DFT results

* Fe$_{2}$Pd$_{9}$Bi [I4/mmm], I4/mmm order with 56% unlike pairs: SevenNet-l3i5 (machine-learned potential) formation energy from the elements -0.1 eV per atom
* La$_{2}$Co$_{4}$SiGeN$_{2}$ [Amm2], spins ferromagnetic: BEEF-vdW (remark: doubtful: it includes the strain energy of another functional's geometry) formation energy from the elements -0.6 eV per atom
* Ni$_{3}$Au [P6$_{3}$/mmc]: MACE-MPA-0 (machine-learned potential) formation energy from the elements 0.1 eV per atom
* La3Ni2N6 [I4/mmm]: DFT (r2SCAN) (remark: not the ground state; doubtful) formation energy from the elements -0.4 eV per atom
* PbCu$_{2}$O$_{3}$ [Pmmn]: DFT (PBEsol) formation energy from the elements -0.7 eV per atom
* MgTiHgGa [Pmmm]: DFT (PBEsol) formation energy from the elements -0.3 eV per atom
* Rb$_{2}$LiCdF$_{6}$ [Fm$\bar{3}$m]: DFT (PBEsol) formation energy from the elements -2.4 eV per atom
* TmBi$_{2}$O$_{4}$Cl [P4/mmm]: DFT (r2SCAN) formation energy from the elements -2.2 eV per atom
* C$_{26}$H$_{12}$Se$_{8}$ [P$\bar{1}$]: mBEEF (remark: doubtful: it includes the strain energy of another functional's geometry) formation energy from the elements 0.2 eV per atom
* Sn$_{3}$S$_{2}$Se$_{4}$ [P$\bar{3}$m1], P-3m1 order with 17% unlike pairs: r2SCAN+D3(BJ) formation energy from the elements -0.5 eV per atom
* In3PSb2 [Cm]: DFT (r2SCAN) (remark: doubtful: it includes the strain energy of another functional's geometry) formation energy from the elements 0.0 eV per atom
* Ta$_{3}$IrNi$_{3}$Si$_{5}$ [R3m]: MACE-MPA-0 (machine-learned potential) formation energy from the elements -0.3 eV per atom
* ZnTiF$_{6}$ [Fm$\bar{3}$m]: vdW-DF formation energy from the elements -3.2 eV per atom
* Be$_{2}$Sn$_{2}$P$_{3}$As [C2]: hybrid DFT (HSE06) formation energy from the elements -0.3 eV per atom
* ScAuSe$_{2}$ [R$\bar{3}$m]: hybrid DFT (HSE06) (remark: doubtful: it includes the strain energy of another functional's geometry) formation energy from the elements -1.0 eV per atom
* KNdO$_{2}$ [R$\bar{3}$m]: SevenNet-l3i5 (machine-learned potential) formation energy from the elements -2.6 eV per atom
* PbP2O6F2 [P-3]: optPBE-vdW (remark: doubtful: it includes the strain energy of another functional's geometry) formation energy from the elements -2.0 eV per atom
* Ag$_{12}$CuIn$_{3}$ [P4/mmm]: DFT (r2SCAN) formation energy from the elements 0.0 eV per atom
* Mg$_{2}$Sc$_{2}$Hf [I4/mmm]: DFT (r2SCAN) formation energy from the elements 0.0 eV per atom
* Mo$_{3}$Se$_{2}$Te$_{4}$ [P3m1]: PET-OMat-S (machine-learned potential) (remark: doubtful: it includes the strain energy of another functional's geometry) formation energy from the elements -0.4 eV per atom
* BaPdSn$_{2}$ [Cmcm]: vdW-DF-cx (remark: doubtful: it includes the strain energy of another functional's geometry) formation energy from the elements -0.8 eV per atom
* Sc$_{4}$SbS$_{2}$ [Cmcm]: mBEEF (remark: doubtful: it includes the strain energy of another functional's geometry) formation energy from the elements -1.5 eV per atom
* Ga$_{3}$AlN$_{3}$As [Pm]: WC (remark: doubtful: it includes the strain energy of another functional's geometry) formation energy from the elements -0.6 eV per atom
* La$_{6}$Bi$_{3}$PSe$_{2}$ [C2/m]: DFT (LDA) (remark: doubtful: it includes the strain energy of another functional's geometry) formation energy from the elements -1.5 eV per atom
* Hf$_{2}$Fe$_{7}$ [C2/m]: OFR2 (remark: doubtful: it includes the strain energy of another functional's geometry) formation energy from the elements -0.2 eV per atom
* TaVS$_{2}$Se$_{2}$ [R3m]: optB88-vdW (remark: doubtful: it includes the strain energy of another functional's geometry) formation energy from the elements -1.0 eV per atom
* Ti$_{2}$Ta$_{3}$Si$_{4}$ [P2$_{1}$/c]: r2SCAN+SOC formation energy from the elements -0.7 eV per atom
* SiBi$_{4}$Se$_{7}$ [P$\bar{3}$m1]: r2SCAN+rVV10 formation energy from the elements -0.3 eV per atom
* Ba$_{2}$AgPd$_{3}$Al$_{4}$ [P$\bar{4}$m2]: revTPSS (remark: doubtful: it includes the strain energy of another functional's geometry) formation energy from the elements -0.5 eV per atom
* MgIrLi$_{2}$ [P4/mmm]: RPA@r2SCAN (remark: doubtful: it includes the strain energy of another functional's geometry) formation energy from the elements -0.1 eV per atom
* Hg$_{5}$Zn$_{2}$Te$_{7}$ [R$\bar{3}$m]: PET-OMat-S (machine-learned potential) formation energy from the elements 0.0 eV per atom
* Mn$_{2}$Ti$_{3}$AlS$_{8}$ [R$\bar{3}$m]: r2SCAN+rVV10 formation energy from the elements -1.5 eV per atom